Simulation summary

Q: What does r2SCAN+D3(BJ) give for SnTeS4 in P-1, No. 2?
A: The first-shell Te bond distance (max.) is 2.885 Å.

Task: estimate the r2SCAN meta-GGA result for Ag10Te4SeS in C2 (at 3 GPa).
Answer: first-shell Te bond distance (max.) 3.120 Å and volume change -7.098 %